First-principles data

Na4InBr5, (100) film, about 14 Å thick ({310} on the underlying cubic axes), with K for the outermost Na
functional: HISS
theoretical E_g^dir: 3.105 eV

La₂Ni₄AuSb₃ (P4̄m2, No. 115), neutral Sbᵢ defect, supercell size: 30 atoms
functional: r2SCAN+rVV10
N(E) within ~0.4 eV of E_F: 0.503 states/eV per atom

MnPbTeO6 (P312), F substituting for O, 2.78% F
functional: DFT-r2SCAN
remark: not the ground state
theoretical width of the largest electronic gap close to E_F: 0.983 eV
theoretical E_gap (HOMO-LUMO): 0.983 eV

Cd₅Zn₂S₄Se₃ (R3m, No. 160), neutral V_Se defect (site 3 of 3), supercell size: 42 atoms
functional: DFT-PBEsol
theoretical width of the largest electronic gap close to E_F: 0.661 eV
theoretical E_gap (HOMO-LUMO): 0.661 eV

Ti₆AuGa₅ (Immm, No. 71), (001) facet, 5.9 Å slab
functional: DFT (LDA)
remark: doubtful: it includes the strain energy of another functional's geometry
surface formation energy: 1.98 J/m^2

diiron phosphide (Fe₂P) (Pnma, No. 62), (001) facet, 12.9 Å slab
functional: DFT-HSE06
remark: doubtful
work function φ: 4.24 eV

CsAlSe₂ (C2/c, No. 15)
functional: rSCAN
theoretical bandgap energy: 3.30 eV

strontium aluminum niobate (Sr₂AlNbO₆) (Fm3̄m, No. 225), Fe_Nb defect, 1-in-4 replacement
functional: DFT-r2SCAN
total magnetization of the cell: 3 μB
highest spin magnetic moment among all atomic sites: 2.545 μB

low cristobalite (silicon dioxide), (001) facet, 12.3 Å slab
functional: DFT-HSE06
average distance from each atom to its closest neighbor: 1.587 Å
film thickness (nucleus to nucleus): 11.49 Å
shortest nearest-neighbor distance: 1.509 Å

Zr2Si2TeSe (P4mm)
functional: PET-OMat-S (machine-learned potential)
K_0: 52 GPa

CrRh₂ (Cmcm, No. 63), (001) facet, 10.5 Å slab
functional: r2SCAN-L
N(E) within ~0.2 eV of E_F: 1.260 states/eV per atom

ThSi2-type yttrium disilicide (I4₁/amd, No. 141), Mg_Si defect, 1-in-20 replacement
functional: BEEF-vdW
N(E) within ~0.4 eV of E_F: 0.422 states/eV per atom

RbKMg2Bi2 (P4mm)
functional: PET-OMAD-S (machine-learned potential)
VRH shear modulus G: 11.46 GPa
Hill Young's modulus E_H: 28.66 GPa
c11: 41.75 GPa
c12: 9.71 GPa
c13: 11.25 GPa
c33: 26.87 GPa

RuIr4 (I4/m), (100) surface, 6.0 Å film
functional: DFT (LDA)
remark: doubtful: it includes the strain energy of another functional's geometry
surface formation energy: 3.92 J/m^2

FrKCl2 (R-3m), neutral K interstitial, 28-atom cell, from the pure elements
functional: DFT-HSE06
remark: doubtful: it includes the strain energy of another functional's geometry
energy of formation: 2.16 eV

MgIrP (P21/c)
functional: DFT-r2SCAN
lattice constant a: 5.339 Å
lattice parameter b: 5.172 Å
c-axis lattice parameter: 7.510 Å

VW3 (Immm)
functional: DFT-HSE06
theoretical bandgap energy: 0.00 eV

SrPdAuSi2 (I-4m2), Ge substituting for Si, 1 in 10
functional: DFT-r2SCAN
substitution energy: 0.02 eV

MgLuAlO₄ (R3m, No. 160), (112̄0) facet, 6.7 Å slab
functional: DFT-r2SCAN
theoretical bandgap energy: 3.93 eV

cesium manganese tribromide (CsMnBr₃) (P6₃/mmc, No. 194), (101̄0) facet, 6.5 Å slab
functional: DFT-PBEsol
remark: not the ground state
surface formation energy: 0.09 J/m^2

Fe7Co (Pmmm)
functional: DFT-PBEsol
N(E) within ~0.4 eV of E_F: 0.866 states/eV per atom
spin polarization P close to the Fermi level: 23.68 %
highest spin magnetic moment among all atomic sites: 2.525 μB

Hf₅ZrTi₂N₄ (P1, No. 1), neutral Hf_Ti defect, 36-atom supercell, referenced to the pure elements
functional: DFT-HSE06
remark: doubtful: it includes the strain energy of another functional's geometry
energy of formation: 0.18 eV

Sn2GeSiO8 (Imm2), W substituting for Sn (site 2 of 2), 1 in 8
functional: r2SCAN+rVV10
total magnetization of the cell: 1.926 μB
highest spin magnetic moment among all atomic sites: 0.958 μB

Zn10STe9 (Cm), I substituting for Te (site 9 of 9), 5.56% I
functional: DFT-HSE06
theoretical width of the largest electronic gap close to E_F: 1.644 eV
theoretical E_gap (HOMO-LUMO): 0.000 eV

Cd₅ZnS₂Se₄ (P31m, No. 157)
functional: Stillinger-Weber (force field)
K_0: 58 GPa

Zr3Fe2Cu2P4 (P-3m1), Ta substituting for Zr (next to 6 Cu and 6 P), 1 in 9
functional: vdW-DF-cx
N(E) within ~0.4 eV of E_F: 0.501 states/eV per atom

Cd₅HgSe₆ (Cm, No. 8), Zn_Cd defect (site 4 of 5), 1-in-15 replacement
functional: DFT-r2SCAN
lattice constant a: 15.99 Å
lattice parameter b: 4.326 Å
c-axis lattice parameter: 10.30 Å
average of the 4 shortest interatomic distances from the doping site: 2.485 Å
volume change per atom: -1.287 %

Ca₂AlO₄ (I4/mmm, No. 139), neutral V_O defect (next to 2 Al), 35-atom supercell, referenced to the pure elements
functional: DFT (LDA)
remark: doubtful: it includes the strain energy of another functional's geometry
energy of formation: 0.23 eV

Mg₂AgAlTe₄ (I4̄2m, No. 121), As_Te defect, 1-in-20 replacement
functional: DFT-HSE06
theoretical width of the largest electronic gap close to E_F: 2.346 eV
theoretical E_gap (HOMO-LUMO): 0.000 eV

SrZnSi (P6₃/mmc, No. 194), neutral Cᵢ defect, supercell size: 24 atoms
functional: r2SCAN+SOC
remark: doubtful: the average over energy may be far from the value at the Fermi level itself, and can even change the other way
N(E) within ~0.4 eV of E_F: 0.246 states/eV per atom

K2BaTa3O9 (P-3m1), W substituting for Ta (site 2 of 2), 1 in 6
functional: rMS-RPBEl
N(E) within ~0.4 eV of E_F: 0.158 states/eV per atom

Sr₂Mn₂SnO₈ (C2/m, No. 12), (110) facet, 10.4 Å slab
functional: DFT-HSE06
average distance from each atom to its closest neighbor: 1.945 Å
film thickness (nucleus to nucleus): 8.752 Å
shortest nearest-neighbor distance: 1.686 Å